[r2SCAN+rVV10] Mo3TeS2Se3 [Cm] (remark: doubtful): electron band mass = 0.62 m_0
[PBEsol] Cd1 Se3 Te3 Zn5 [P3m1]: second-order elastic constant C44 = 17.96 GPa, Voigt-Reuss-Hill Poisson ratio ν_VRH = 0.320, longitudinal acoustic velocity (polycrystalline average) = 3.815 km/s, S-wave velocity of the polycrystalline material = 1.961 km/s, elastic-constant Debye temperature TD = 220.7 K
[PBEsol] Cs2Rb2OIBr [I4mm]: bulk modulus B = 11 GPa
[r2SCAN] Ca3 Co1 O6 [C2/m]: density = 3.774 g/cm3, mean nearest-neighbour distance = 1.975 angstrom, length of lattice vector a = 9.371 angstrom, cell parameter along the b axis = 5.502 angstrom, c-axis length = 5.606 angstrom, β (conventional cell) = 123.1 °
[WC] Ga1 V1 [Cmcm]: density of electronic states g(E) within roughly 0.2 eV on either side of the Fermi level = 0.564 states/eV per atom, ⟨vF⟩ = 2.960 10⁵ m/s
[HSE06] Hf1 Nb2 Si6 [C222]: volume = 14.9 A^3/atom
[r2SCAN+SOC] Au1 Pd1 Rh1 Zr1 [Pmmm], +0.8% uniaxial strain along [010]: density of electronic states g(E) within roughly 0.2 eV on either side of the Fermi level = 0.195 states/eV per atom, ⟨vF⟩ = 3.632 10⁵ m/s, E_strained − E_unstrained = 0.650 meV/atom, longitudinal stress in uniaxial tension (+) or compression (−) = 1.470 GPa
[PBEsol] alpha-Li2O, +1.5% uniaxial strain along [111]: electron band mass = 0.51 m_0
[HSE06] Ga1 P2 [Pa-3]: volume = 17.8 A^3/atom
[HLE16] Ag2 Cd1 S3 Se1 Si1 [Cm]: electron band mass = 0.29 m_0
[rVV10] Pb1 Se1 [I4/mmm], at 2 GPa (remark: without LO-TO splitting): highest Γ-point phonon frequency = 150 cm⁻¹
[r2SCAN+D3(BJ)] Ca1 O7 Si2 Zr1 [C2]: formation enthalpy = -3.38 eV atom⁻¹